According to LAK, Pb3HfZr2O9 (space group #156) (-1.5% (0001) biaxial strain) has a conduction-band effective mass of 0.37 m_0.
At the PBE+D3(BJ) level, AuCu3Sn4 (space group #5) (+1% equibiaxial strain in (001), other strain components zero) shows a calculated band gap of 0.00 eV.